Compound & Space group & Theory & Result \\
\hline
YTiNi$_2$ & P4/mmm & DFT (r2SCAN) & optical reflectivity R at 450 nm 42 %; optical reflectivity R at 550 nm 50 %; optical reflectivity R at 633 nm 53 %; optical reflectivity R at 650 nm 53 % \\
Ca$_2$Pd$_7$P$_4$ & Pmn2$_1$ & DFT (r2SCAN) & calculated bandgap energy 0.00 eV \\
BaPtAgSb$_2$ & P4/nmm & r2SCAN+rVV10 & plasma energy 3.84 eV; root-mean-square Fermi velocity 6.95 ×10⁵ m/s; ρλ 24.4 ×10⁻¹⁶ Ω m²; smallest intraband plasma frequency 2.67 eV; maximum Drude plasma frequency 4.31 eV; ρλ product along the best axis 19.9 ×10⁻¹⁶ Ω m² \\
TlMgBr$_3$ & Pnma & r2SCAN+rVV10 & principal EFG component V$_{zz}$ at the Tl site -4.61 ×10²¹ V/m²; asymmetry parameter η of the Tl EFG tensor 0.18; principal EFG component V$_{zz}$ at the Mg site -0.42 ×10²¹ V/m²; asymmetry parameter η of the Mg EFG tensor 0.86; absolute value of the nuclear quadrupole coupling constant of magnesium 2.03 MHz; Mg NQR frequency ν$_{NQR}$ (highest line) 0.551 MHz \\